Computed values

## Co-Pt-Cu compound Co3PtCu5 in Fmm2
EAM (force field) results
polycrystalline shear modulus in the Voigt-Reuss-Hill approximation: 58.86 GPa
polycrystalline Young's modulus (Hill): 156.9 GPa
highest Gamma-point phonon wavenumber of the calculated cell: 264.2 cm^-1
ΔE_mix vs. I4/mmm Co4Cu5 and I4/mmm Pt4Cu5: -11.31 meV/atom
ν_VRH: 0.333
polycrystalline longitudinal elastic wave velocity v_l: 4.623 km/s

## Zn-Pt-Ag compound Zn2Pt19Ag15 in Cm, pair in the middle configuration
r²SCAN results
remark: doubtful: the reference from which the result counts may be unsound
pair binding energy (negative = bound): -0.173 eV

## InGa5P6 in Pmm2, neutral In-on-Ga antisite (site 2 of 3), 24-atom cell, from the pure elements
HSE results
remark: doubtful: it includes the strain energy of another functional's geometry
formation enthalpy: 0.55 eV

## BaSrRhGe in R3m, Ca substituting for Sr, 1 in 7
HSE results
energy of substitution: -0.03 eV